Simulation summary

At the RPBE//rev-vdW-DF2 level, the reaction SiCl2CH3* → SiClCH3* + Cl* on Si-terminated ZrSi2(021) (axes c < a < b) (remark: the barrier may be too low, as DFT didn't follow the whole path) shows an activation barrier from the adsorbed reactant of 0.59 eV.
According to HSE06-D3(BJ)//r2SCAN+rVV10 with a ωB97M-V cluster correction, the etch step (*Si)3Si(OH) + H2O(g) → (*Si)2Si(OH)2 + *SiH (H2O breaking the Si-Si back bond) on H-terminated Si(111) (one H per surface Si atom) (1.15 nm² slab model) (remark: not checked against measurements) has an adsorption energy before reaction (negative if bound) of -0.40 eV and a reaction energy (from the separated reactants to the product) of -0.23 eV.